tetragonal EuGa4 (No. 139), (100)-oriented surface, d_slab = 6.5 Å by SevenNet-0 (machine-learned potential) → surface energy γ 0.6 J m⁻²
Mg6RhIn2 (P31m), Ga substituting for In, 1 in 12 by HSE12 (remark: doubtful) → N(E) within ~0.4 eV of EF 0.301 states/eV per atom
Hf5CoZn4 (P4/mmm), (110) surface, 6.8 Å film by DFT (r2SCAN) → N(E) within ~0.2 eV of EF 0.883 states/eV per atom
orthorhombic AgAlSSe (No. 24), Mg_Al center, 1 in every 8 substituted by HISS → calculated largest energy gap near the Fermi level 2.726 eV, calculated HOMO-LUMO gap 0.000 eV, max. atomic spin moment ms 0.142 μB
rhombohedral AgCuF6 (No. 148), (10-10)-oriented surface, d_slab = 4.5 Å by DFT (r2SCAN) (remark: doubtful) → max. atomic spin moment ms 0.000 μB
orthorhombic In3AlAs3Sb (No. 25), S_Sb center, 1 in every 4 substituted by DFT-PBEsol → substitutional energy -0.5 eV
hexagonal Hf3C2Si (No. 194), Mo_Hf center (3-fold site), 1 in every 18 substituted by DFT-PBEsol → N(E) within ~0.4 eV of EF 0.286 states/eV per atom
B2 VRu by r2SCAN+rVV10 → N(E) within ~0.4 eV of EF 1.524 states/eV per atom
full-Heusler MgPd2Sb, Bi_Sb center, 1 in every 8 substituted by optB88-vdW → N(E) within ~0.4 eV of EF 0.322 states/eV per atom
Ba2Au (I4/mmm), La substituting for Ba, 1 in 18 by hybrid DFT (HSE06) → substitutional energy 0.2 eV
Ca2Ir4ZnGa3 (P-4m2) by r2SCAN-L → N(E) within ~0.4 eV of EF 0.378 states/eV per atom
tetragonal LaCu2InGe (No. 129) by PET-OMAD-S (machine-learned potential) → C44 45.12 GPa, Hill-averaged Poisson ratio 0.292, longitudinal acoustic velocity (polycrystalline average) 4.140 km/s, polycrystalline shear wave velocity 2.242 km/s, Debye temperature ΘD from the average sound velocity 279.2 K
tetragonal CsRbTe (No. 129), Sb_Te center, 1 in every 8 substituted by TM (remark: doubtful: it includes the strain energy of another functional's geometry) → substitutional energy 2.6 eV
tetragonal Ti2NbCN2 (No. 139), (001)-oriented surface, d_slab = 12.8 Å by r2SCAN+D3(BJ)-ATM → surface energy γ 1.7 J m⁻²
orthorhombic Y4AsSb3 (No. 65), Sn_As center, 1 in every 4 substituted by DFT (LDA) → N(E) within ~0.4 eV of EF 0.226 states/eV per atom
cubic In3Ga (No. 221) by HISS → calculated bandgap 0.0 eV